Computed values

Task: estimate the r2SCAN+rVV10 with HSE06 band edges result for a Pb substitutional on Cd (PbCd) in cubic Mg₃CdTe₄ (#215) (atomically ordered alloy) (remark: such peaks were too low in GaN).
Answer: emission peak if radiative (electron capture at charge +1) 1.69 eV

Task: estimate the r2SCAN with HSE06 band edges result for a Rh substitutional on Be (RhBe) in wurtzite beryllium oxide (#186) (remark: such peaks were too low in GaN).
Answer: emission peak if radiative (hole capture at charge -1) 4.45 eV

Task: estimate the r2SCAN with HSE06 band edges result for Cu on Ce's site in ceria (CeO2) (remark: such peaks were too low in GaN; this method missed its lab check on levels).
Answer: emission peak if radiative (electron capture at charge +2) 1.37 eV